Al(CH3)3F(a) + MoF5(a) → Al(CH3)2F(a) + Mo(CH3)F5(a) on a Mo(321) surface
functional: RPBE//rev-vdW-DF2
remark: this method puts whole depositions too far uphill; a bond is so stretched that an adsorbate may be little more than its pieces
reaction energy at infinite separation of the adsorbed species: 0.58 eV

SiFCH3* → SiCH3* + F* on Ru(0001)
functional: rev-vdW-DF2
remark: not checked against measurements
reaction energy at infinite separation of the adsorbed species: 0.48 eV